Simulation summary

LDA predicts that ZrIrSb (zirconium iridium antimonide) (F-43m) (remark: without LO-TO splitting) has a highest optical phonon frequency at Γ of 209 1/cm.

r2SCAN gives SrAlGaTe₄ (strontium aluminum gallium telluride) (I222) (remark: doubtful) a hole eff. mass (directional harmonic avg.) of 0.327 m₀.

PBEsol+SOC predicts that Ca₂Pt₃Sb (calcium platinum antimonide) (R-3m) (remark: doubtful: it includes the strain energy of another functional's geometry) has a formation energy from the elements of -0.9 eV/atom.

r2SCAN predicts that B2 RhIn (-3% biaxial strain in the (001) plane) has an electronic DOS in a window of about ±0.2 eV centered on the Fermi energy of 0.307 states/eV per atom, an average electron speed at the Fermi level of 7.312 10⁵ m/s and an average in-plane normal stress (+ tensile, − compressive) of -1.387 GPa.

As measured, TiAl3 (I4/mmm) has a formation enthalpy of -34 kcal/mol, or -0.369 eV/atom. PBEsol predicts that D022 TiAl₃ (I4/mmm) has a formation energy from the elements of -0.4 eV/atom.

r2SCAN gives intermetallic MoPt₂Au₂ (P-3m1) a lowest Γ-point phonon frequency excluding acoustic modes (imaginary reported as negative) of 26.10 1/cm.

vdW-DF-cx gives Y₃SbSe₂ (Immm) an electronic DOS in a window of about ±0.2 eV centered on the Fermi energy of 0.448 states/eV per atom.

HSE06 predicts that Hf₂Si (hafnium silicide) (I4/mcm) (remark: without LO-TO splitting) has a highest optical phonon frequency at Γ of 348 1/cm.

HSE06 gives In2Ga4PAs5 (P3m1) a calculated band gap of 0.8 eV.

PET-OMat-S (machine-learned potential) gives Cu2Ge (P-62m) a formation energy from the elements of 0.1 eV/atom.

SevenNet-0 (machine-learned potential) predicts that LiAg₃Ge₂O₆ (P2₁) has a formation energy from the elements of -1.1 eV/atom.

As measured, unstrained Hf (hcp, P63/mmc) has a density of 13.29 g/cm³ (293 K). As measured, unstrained Hf (α, hcp, P63/mmc) has a = 3.195, c = 5.051 Å. r2SCAN gives hcp Hf (P6₃/mmc) (-1% biaxial strain in the (10-10) plane) a lattice constant c of 4.989 Å, a density ρ of 13.44 g/cm³, a ⟨dNN⟩ of 3.097 Å, a distance from hafnium to the closest atom in its first coordination shell of 3.097 Å, a maximum first-shell Hf–neighbour separation r_max of 3.208 Å and a perpendicular strain ε⊥ along the (10-10) normal of 0.722 %.

HSE06 gives CaBi2HfO6 (R3) a calculated band gap of 4.4 eV.

HISS gives La2AlTe (P4/mmm) a calculated band gap of 0.0 eV.

r2SCAN predicts that CaInAlF₆ (calcium indium aluminum fluoride) (P312) has a formation energy from the elements of -3.5 eV/atom.

SevenNet-0+D3(BJ) (machine-learned potential) predicts that ordered In₀.₇₅Ga₀.₂₅Se₀.₇₅S₀.₂₅ (Cm) has a formation energy from the elements of -0.5 eV/atom.